Computed values

We ran hybrid DFT (HSE06) on zinc aluminum telluride (Pc, No. 7) and found that its calculated band gap is 2.45 eV.
When Eu₂NO₃P (Cmc2₁, No. 36) is calculated with r2SCAN+U, with Eu²⁺ and U = 5 eV, the r2SCAN+U energy of the lowest unoccupied 4f state is 11.3 eV and the uppermost filled 4f level position calculated with r2SCAN + Hubbard U is 0.9 eV.
We ran r2SCAN+rVV10 on Hg2SnSe4 (Pmn21) and found that its ΔE vs. competing phases is 26 meV/atom.
We ran DFT (PBE) on Nb₂O₆Zr (P4₂/mnm, No. 136) and found that its mean atomic volume is 12.4 Å^3/atom.